Computed values

the gas-phase ion-pair formation e⁻ + Ru(cod)(CO) → Ru(CO)⁻ + cod⁺ + e⁻, cod: 1,5-cyclooctadiene / PBE0-D3(BJ)//ωB97X-D3(BJ) (remark: not checked against measurements) / thermochemical threshold at 0 K 10.03 eV
unsupported 6-cation-layer ZrO₂ (010) slab cleaved from the monoclinic P21/c phase, with 2 H2O taken up on each face per 27 Å² cell / LDA on r²SCAN+rVV10 geometries (remark: not checked against measurements; sensitive to the arrangement of H) / magnitude of the vacuum-level step across the film 0.55 eV
transition state of the first step of aqueous silicon–nitrogen bond cleavage by OH⁻ in the silicon nitride model compound SiH(OH)₂–NHSiH₃, 3 further explicit waters, etchant at 1 mol/L, associative path; at this point: Si-O forms and 2 H transfers / B3LYP-D4/C-PCM / silicon–nitrogen separation along the bond to the leaving group 1.739 Å / absolute value of the imaginary frequency 485 cm^-1 / interatomic distance r(Si-O) for the developing bond 2.176 Å / entering group–reaction centre–leaving group angle 81 degrees
isolated Ru adatom on one Co layer pseudomorphic with Cu(111) / transition-state theory on PBEsol (remark: not checked against measurements; the added element's arrangement is assumed) / site-to-site jump frequency per path along the easiest direction at 25 °C 8e+10 s⁻¹
FeSi-type RuSi (space group P2₁3, no. 198), Cu interstitial (Cuᵢ) / r2SCAN meta-GGA / Bader charge on Cu for defect charge state q = +1 -0.94 e / Bader charge on Cu for defect charge state q = 0 -0.93 e
SiF adlayer on the Si-terminated RhSi(011) surface (MnP-type structure, axes b < a < c), 1.58 nm² cell / optB88-vdW//rev-vdW-DF2 (remark: not checked against measurements) / coverage-dependent average formation energy per adsorbate, θ = 0.6 nm⁻², relative to HF, SiH₄ and H₂ in the gas phase -1.81 eV / coverage-dependent average formation energy per adsorbate, θ = 2.5 nm⁻², relative to HF, SiH₄ and H₂ in the gas phase -2.06 eV / coverage-dependent average formation energy per adsorbate, θ = 5.1 nm⁻², relative to HF, SiH₄ and H₂ in the gas phase -1.98 eV / coverage-dependent average formation energy per adsorbate, θ = 7.6 nm⁻², relative to HF, SiH₄ and H₂ in the gas phase -1.78 eV / coverage-dependent average formation energy per adsorbate, θ = 10.1 nm⁻², relative to HF, SiH₄ and H₂ in the gas phase -1.59 eV
β-Ga₂O₃ (space group C2/m, no. 12), H atom occupying an O lattice site (H(O)), threefold (two tetrahedral Ga neighbors) O site, charge +1, no free-carrier scattering, 1e20 defects/cm³ / r²SCAN + T-matrix and Boltzmann transport (remark: this method missed its lab check on dopants that give free carriers; the defect's scattering is probably a little low; the longest shear waves are probably too slow) / average defect scattering rate of 1 THz phonons from the force-constant difference alone 0.18 ns⁻¹
intermediate in the aqueous cleavage of the Si-Br bond of Si(SiH3)3-Br (a cluster model of silicon after a halogen's etch) by water, 3 further explicit waters, in pure water, associative path; at this point: adduct / B3LYP-D4/C-PCM / silicon–bromine separation along the bond to the leaving group 2.853 Å / length of the new Si-O bond 1.854 Å / entering group–reaction centre–leaving group bond angle 178 degrees